Computed values

YNbO4 (P2/c, No. 13), (001)-oriented surface, slab thickness = 5.3 Å | PBEsol | electron affinity: 3.15 eV